1. gas-phase reaction WMe6 + H2O → WMe5(OH) + CH4: transition-state theory on ωB97M-V//PBE0-D3(BJ) (remark: not checked against measurements; the barrier from the reactants' complex may be much higher) log10 k$_{eff}$ (s⁻¹) per molecule at 100 Pa co-reactant pressure and 200 °C -3.1, log10 k$_{eff}$ (s⁻¹) per molecule at 100 Pa co-reactant pressure and 300 °C -2.2, log10 k$_{eff}$ (s⁻¹) per molecule at 100 Pa co-reactant pressure and 400 °C -1.6
2. gas-phase reaction Rh(allyl)(CO)2 + NH3 → Rh(NH2)(CO)2 + propene: transition-state theory on CCSD(T)//PBE0-D3(BJ) (remark: not checked against measurements; the saddle lies below the separated products; the barrier from the reactants' complex may be much higher) log10 k$_{eff}$ (s⁻¹) per molecule at 100 Pa co-reactant pressure and 200 °C -7.0, log10 k$_{eff}$ (s⁻¹) per molecule at 100 Pa co-reactant pressure and 300 °C -5.3, log10 k$_{eff}$ (s⁻¹) per molecule at 100 Pa co-reactant pressure and 400 °C -4.1
3. gas-phase reaction Zr(NMe2)4 + H2S → Zr(NMe2)3(SH) + HNMe2: transition-state theory on ωB97M(2)//PBE0-D3(BJ) (remark: not checked against measurements; the reactants first form a complex; the barrier from the reactants' complex may be much higher) log10 k$_{eff}$ (s⁻¹) per molecule at 100 Pa co-reactant pressure and 200 °C 2.1, log10 k$_{eff}$ (s⁻¹) per molecule at 100 Pa co-reactant pressure and 300 °C 2.1, log10 k$_{eff}$ (s⁻¹) per molecule at 100 Pa co-reactant pressure and 400 °C 2.2
4. gas-phase reaction MoF6 + SiH4 → MoHF5 + SiH3F: transition-state theory on r2SCAN-D4//PBE0-D3(BJ) (remark: not checked against measurements) log10 k$_{eff}$ (s⁻¹) per molecule at 100 Pa co-reactant pressure and 200 °C -6.8, log10 k$_{eff}$ (s⁻¹) per molecule at 100 Pa co-reactant pressure and 300 °C -5.0, log10 k$_{eff}$ (s⁻¹) per molecule at 100 Pa co-reactant pressure and 400 °C -3.8
5. the gas-phase reaction MoBr4 + NH3 → MoBr3(NH2) + HBr: transition-state theory on ωB97M(2)//PBE0-D3(BJ) (remark: not checked against measurements; the barrier from the reactants' complex may be much higher) log10 k$_{eff}$ (s⁻¹) per molecule at 100 Pa co-reactant pressure and 200 °C -4.5, log10 k$_{eff}$ (s⁻¹) per molecule at 100 Pa co-reactant pressure and 300 °C -3.0, log10 k$_{eff}$ (s⁻¹) per molecule at 100 Pa co-reactant pressure and 400 °C -2.0
6. gas-phase reaction Ir(EtCp)(chd) + NH3 → Ir(NH2)(chd) + EtCpH, chd: 1,3-cyclohexadiene: transition-state theory on r2SCAN-D4//PBE0-D3(BJ) (remark: not checked against measurements; the saddle lies below the separated products; the barrier from the reactants' complex may be much higher) log10 k$_{eff}$ (s⁻¹) per molecule at 100 Pa co-reactant pressure and 200 °C -12.2, log10 k$_{eff}$ (s⁻¹) per molecule at 100 Pa co-reactant pressure and 300 °C -9.7, log10 k$_{eff}$ (s⁻¹) per molecule at 100 Pa co-reactant pressure and 400 °C -7.9
7. gas-phase reaction Zr(NEtMe)4 + H2S → Zr(NEtMe)3(SH) + HNEtMe: transition-state theory on ωB97M(2)//PBE0-D3(BJ) (remark: not checked against measurements; the barrier from the reactants' complex may be much higher) log10 k$_{eff}$ (s⁻¹) per molecule at 100 Pa co-reactant pressure and 200 °C 0.7, log10 k$_{eff}$ (s⁻¹) per molecule at 100 Pa co-reactant pressure and 300 °C 0.9, log10 k$_{eff}$ (s⁻¹) per molecule at 100 Pa co-reactant pressure and 400 °C 1.0
8. the gas-phase reaction Sb(NEtMe)3 + NH3 → Sb(NH2)(NEtMe)2 + HNEtMe: transition-state theory on CCSD(T)//PBE0-D3(BJ) (remark: not checked against measurements; the barrier from the reactants' complex may be much higher) log10 k$_{eff}$ (s⁻¹) per molecule at 100 Pa co-reactant pressure and 200 °C -7.0, log10 k$_{eff}$ (s⁻¹) per molecule at 100 Pa co-reactant pressure and 300 °C -5.4, log10 k$_{eff}$ (s⁻¹) per molecule at 100 Pa co-reactant pressure and 400 °C -4.3